amorphous InGaZnO4, In atom (neighbours O at 2.11, 2.17, 2.20, 2.32 and 2.40 Å; H at 1.82 Å; nearest metal Ga at 3.04 Å; 1.82 Å from the defect) at an O vacancy holding one H (charge -1; as H on metal; the missing O was bonded to 2 In and 1 Ga; nearest metals In at 1.9 Å, In at 2.5 Å, Ga at 3.1 Å, Ga at 3.7 Å and Ga at 3.8 Å)
functional: r2SCAN ΔSCF
remark: not checked against measurements; a learned potential made the glass; it may ionize in a larger cell; metals trap two of the electrons, and in HSE06 such forms are almost never as stable as charge +1; without the cell's charged background, about 0.2 eV higher per unit of positive charge
ΔBE(In 3d) relative to the In mean in the defect-free film: -0.44 eV